Computed values

At the r²SCAN level, In₄Sn₃Ta₃S₂₀ (P1) shows a volume of 24.1 Å³/atom.
At the r²SCAN level, Pd3Bi (Pmma) shows a volume of 17.3 Å³/atom.
According to r²SCAN, Sr₆CaAl₄O₁₂Te (P4/mmm) has a volume of 14.0 Å³/atom.
At the r²SCAN+rVV10 level, V₂Mo₂O₁₁ (C2) shows a volume of 13.2 Å³/atom.
At the r²SCAN level, MgCo₃ (Cmcm) shows a volume of 13.0 Å³/atom.
According to r²SCAN+rVV10, Ra₂P₂S₆ (P-3m1) has a volume of 25.0 Å³/atom.
At the HSE level, Sr₂BiAlO₆ (R-3) shows a volume of 12.4 Å³/atom.
According to HSEsol, TlMg3Hg4Cd8S16 (P-42m) has a volume of 24.6 Å³/atom.